We ran r2SCAN on triclinic S24Zr13 (No. 2) and found that its volume is 23 Å³ per atom.